Q: What does r2SCAN give for Au6ZnSb [C2/m]?
A: The mean imaginary dielectric constant ε₂ due to interband transitions at wavelengths of 800 to 2500 nm is 55.

Task: estimate the r2SCAN result for Sr2MgAu3As4 [P-4m2, No. 115].
Answer: mean imaginary dielectric constant ε₂ due to interband transitions at wavelengths of 800 to 2500 nm 10

Task: estimate the r2SCAN result for Mg2Ir2Si [P4/mbm, No. 127].
Answer: mean imaginary dielectric constant ε₂ due to interband transitions at wavelengths of 800 to 2500 nm 9.0

Task: estimate the r2SCAN result for Ca2Pd2Ge3 [Cmcm].
Answer: mean imaginary dielectric constant ε₂ due to interband transitions at wavelengths of 800 to 2500 nm 20

Q: What does r2SCAN give for Sc3Rh5Si2 [P4/mbm, No. 127]?
A: The mean imaginary dielectric constant ε₂ due to interband transitions at wavelengths of 800 to 2500 nm is 31.

Task: estimate the r2SCAN result for NbMoCo6 [P-6m2, No. 187].
Answer: mean imaginary dielectric constant ε₂ due to interband transitions at wavelengths of 800 to 2500 nm 46

Q: What does r2SCAN give for Ti4InSn [C2/m]?
A: The mean imaginary dielectric constant ε₂ due to interband transitions at wavelengths of 800 to 2500 nm is 29.

Q: What does r2SCAN give for Ta2NiB3 [Fmmm, No. 69]?
A: The mean imaginary dielectric constant ε₂ due to interband transitions at wavelengths of 800 to 2500 nm is 35.

Task: estimate the r2SCAN result for Zr4RuZn3 [P4/mmm, No. 123].
Answer: mean imaginary dielectric constant ε₂ due to interband transitions at wavelengths of 800 to 2500 nm 35

Task: estimate the r2SCAN result for RhPt [I41/amd].
Answer: mean imaginary dielectric constant ε₂ due to interband transitions at wavelengths of 800 to 2500 nm 68

Q: What does r2SCAN give for Zr3RhPt2In2Al [Amm2]?
A: The mean imaginary dielectric constant ε₂ due to interband transitions at wavelengths of 800 to 2500 nm is 23.

Q: What does r2SCAN+rVV10 give for BaAgAuSb2 [P4/nmm, No. 129]?
A: The mean imaginary dielectric constant ε₂ due to interband transitions at wavelengths of 800 to 2500 nm is 13.